| Crystal | Space group | Theory | Average volume per atom [Å3/atom] |
|---|---|---|---|
| Pb3Zr2O7 | I4/mmm | MACE-MPA-0 (machine-learned potential) | 15.7 |